Calculated properties

LDA run on MgCdHg2Se4 (I-42m) (remark: doubtful: it includes the strain energy of another functional's geometry) finished: formation enthalpy = -0.53 eV atom⁻¹
LDA run on Nb₃Ag (Fm-3m, cubic) finished: polycrystalline transverse sound velocity = 2.047 km/s, Debye temperature ΘD from the average sound velocity = 268.0 K
PBEsol run on TiTa₂Si₂ (P4/mbm, tetragonal) finished: DOS within ~0.2 eV of EF = 0.289 states/eV per atom, polycrystalline shear modulus in the Voigt-Reuss-Hill approximation = 136.2 GPa, Young's modulus (Voigt–Reuss–Hill average) = 334.5 GPa, elastic modulus C11 = 381.2 GPa, elastic modulus C12 = 103.0 GPa, elastic modulus C13 = 135.3 GPa
PBEsol run on Au₄Ag₃Sn₂ (C2/m, monoclinic), (100) surface, 4.4 Å film finished: specific surface energy = 0.90 J/m²
PET-OMAD-S (machine-learned potential) run on La6Co2N (C2/m) finished: volume per atom = 25.4 A^3/atom
PBEsol run on Mg5Zn4 (I4/mmm), (100) surface, 13.1 Å film finished: DOS within ~0.2 eV of EF = 0.412 states/eV per atom
vdW-DF-C09 run on Cu₃Zn (C2/m, monoclinic), neutral point defect V_Cu (site 2 of 3), 32-atom cell, Zn-rich (remark: doubtful: it includes the strain energy of another functional's geometry) finished: formation energy = 1.30 eV
r2SCAN run on LiO (Pnma, orthorhombic), (110) surface, 7.9 Å film finished: ionisation energy = 4.79 eV
r2SCAN run on HgGa₂Se₂ (C2/m, monoclinic) finished: volume per atom = 27.7 A^3/atom
LDA run on Cr₄Ru₈BeSn₃ (Pm-3m, cubic) (remark: not the ground state) finished: polycrystalline transverse sound velocity = 3.074 km/s, Debye temperature ΘD from the average sound velocity = 430.8 K
HSE06 run on Sc₂PS (Pmmn, orthorhombic) finished: DOS within ~0.4 eV of EF = 0.288 states/eV per atom
HSE06 run on PdIn (Pm-3m, cubic), point defect Fe_Pd, 6.25% Fe (remark: doubtful) finished: total magnetic moment per cell = 2.704 Bohr magnetons